At the PET-OMAD-S (machine-learned potential) level, the (100) surface of TiIrAu (space group C2/m) (17.4 Å film) shows a surface formation energy of 1.94 J/m^2.
At the HSE06 level, BaSrTiS4 (space group I4mm) shows a length of lattice vector a of 4.714 Å, a c of 15.35 Å, a density of 3.904 g cm⁻³, an average nearest-neighbor distance of 2.580 Å and a Ti–neighbour distance averaged over the 6 closest atoms of 2.394 Å.